BP (F-43m) with C on 3.12% of the P sites (1.3×10²¹ cm⁻³), periodic array of neutral dopants, at the undoped r2SCAN lattice, no spin-orbit coupling
functional: TASK on r²SCAN geometries
remark: not checked against measurements
free holes per dopant: 1

GaAlAs2 (P-4m2) with Cd on 12.5% of the Al sites (1.4×10²¹ cm⁻³), ordered alloy, periodic array of neutral dopants, at the undoped r2SCAN lattice, no spin-orbit coupling
functional: LAK on r²SCAN geometries
remark: not checked against measurements
free holes per dopant: 1

Si3Ge (P-4m2) with Ga on 1.56% of the Ge sites (1.9×10²⁰ cm⁻³), ordered alloy, periodic array of neutral dopants, at the undoped r2SCAN lattice, no spin-orbit coupling
functional: TASK on r²SCAN geometries
remark: not checked against measurements
free holes per dopant: 1

Sb-doped 2H-WSe$_2$ (P63/mmc) with 2.08% of Se sites substituted (6.7×10²⁰ cm⁻³), layered bulk, neutral dopants in a periodic supercell, undoped r2SCAN+rVV10 lattice parameters, without SOC
functional: LAK on r²SCAN+rVV10 geometries
remark: not checked against measurements
free holes per dopant: 1